Calculations on the (001) surface of RbSbO2 (space group C2/c) (9.3 Å film) with HSE12s+SOC yield an electron affinity of 1.65 eV. With HSE06 hybrid DFT, we obtain for a (100) film of CuGa2AsTe2 (about 10 Å thick (on the ordered crystal's own axes), with P for the outermost As) an ionization energy of 4.40 eV.